DFT results

| Formula | Symmetry | Functional | Modulus of rigidity (G) [GPa] | Young modulus [GPa] |
|---|---|---|---|---|
| Ba2 Ga1 O6 Ta1 | P6_3mc | DFT (r2SCAN) | 81 | 208 |